Computed values

Calculations on substitutional S on the Si sublattice at the Σ5 (210)/[001] STGB in fluorite NiSi2 (one solute atom per 1.30 nm²) with r2SCAN (remark: not checked against measurements) yield a segregation energy at the most stable site, relative to a substitutional site in bulk NiSi2 (negative = favorable segregation) of -1.11 eV.